Calculated properties

[r2SCAN meta-GGA] K2ThSnS4 (P2/m, No. 10): hole conductivity effective mass (directional harmonic mean) = 0.602 m0
[optB88-vdW] Li3MgLa2Pd4 (C222, No. 21): V/N = 20.2 Å^3/atom
[HSE06 hybrid DFT] LiCuIn2Te4 (I-42m): V/N = 31.7 Å^3/atom
[DFT (PBEsol)] V2NbFe (Fm-3m, No. 225): elastic constant C44 = 71.44 GPa, Poisson's ratio (Hill) = 0.315, longitudinal wave velocity of the polycrystalline aggregate = 6.545 km/s, polycrystalline transverse sound velocity = 3.405 km/s, Θ_D (elastic) = 481.4 K
[DFT-LDA] NbRu2 (P6_3/mmc, No. 194), lattice fixed to that of MoRu2: DOS near E_F (about ±0.2 eV) = 0.951 states/eV per atom
[r2SCAN meta-GGA] RbIF2 (P6_3/mmc, No. 194): hole conductivity effective mass (directional harmonic mean) = 1.594 m0
[r2SCAN meta-GGA] RbMgBi (P4/nmm): V/N = 36.0 Å^3/atom
[DFT (PBEsol)] Nb2CoIr (P4/mmm, No. 123): DOS near E_F (about ±0.4 eV) = 0.975 states/eV per atom, maximum phonon frequency at Γ (simulation cell) = 272.6 1/cm, mixing enthalpy with respect to P4/mmm NbIr and P4/mmm NbCo = 7.586 meV atom⁻¹
[r2SCAN meta-GGA] La3LuAg4O4 (I4mm): V/N = 20.3 Å^3/atom
[revPBE0] monoclinic aluminum niobate: calculated lowest direct bandgap = 6.143 eV
[MACE-MPA-0 (machine-learned potential)] Nb4AuC2S (P-6m2, No. 187): elastic constant C44 = 78.95 GPa, Poisson's ratio (Hill) = 0.303, longitudinal wave velocity of the polycrystalline aggregate = 5.434 km/s, polycrystalline transverse sound velocity = 2.887 km/s, Θ_D (elastic) = 392.7 K
[MS1] La2PtCu (Amm2): formation energy from the elements = -0.69 eV per atom
[r2SCAN meta-GGA] InGa4P3As2 (I-4m2): electron effective mass = 0.09 m0
[DFT-LDA] HgCd3S2Te2 (P3m1, No. 156): V/N = 28.9 Å^3/atom
[r2SCAN meta-GGA] YCu2Si (P63/mmc): V/N = 16.5 Å^3/atom
[HSEsol] MoIr7 (Fm-3m, No. 225): V/N = 13.8 Å^3/atom